Q: What does r²SCAN give for substitutional strontium on the hafnium site paired with substitutional strontium on the hafnium site (Sr_Hf–Sr_Hf) in hafnium dioxide (space group Pca21) (remark: the host may rearrange around Sr_Hf–Sr_Hf(+2))?
A: The metastable (2+/+) level relative to the valence band maximum is 0.07 eV.